* Cs2CuAuO2 (P42/mnm): r²SCAN+U density 6.02 g/cm³, energy above the convex hull of competing phases -3 meV per atom
* Hf2SnO6 (P42/mnm): hybrid DFT (HSE06) formation energy -2.94 eV/atom
* sphene (calcium titanium silicate) (C2/c): HSE06+D3 magnetic moment per atom 0.00 Bohr magnetons per atom
* MgCdZn2Sb4 (P21): DFT (r2SCAN) V/N 26.6 Å³ per atom
* CaGa2N2 (Pnnm): hybrid DFT (HSE06) calculated band gap E_g 1.47 eV
* indium bismuthide (InBi) (P4/nmm): r²SCAN+rVV10 density 8.82 g/cm³, energy above the convex hull of competing phases 12 meV per atom, cohesive energy 2.62 eV/atom, DOS at E_F 0.23 per eV per atom
* La2Ni2In (P4/mbm): DFT (r2SCAN) magnetic moment per atom 0.00 Bohr magnetons per atom
* Nb7VC8 (Fm-3m): DFT (r2SCAN) V/N 11.0 Å³ per atom
* Ba2TaO4 (Pnma): DFT (r2SCAN) density 6.37 g/cm³, cohesive energy 6.27 eV/atom, DOS at E_F 0.03 per eV per atom
* Ti3CrC4 (P63/mmc): DFT (r2SCAN) V/N 9.6 Å³ per atom
* In2TeS4 (I4/m): G0W0 with spin-orbit coupling calculated band gap E_g 2.66 eV
* NbMo2C2 (R-3m), spin-orbit: if heavy: linear response in r²SCAN λ_ep 0.79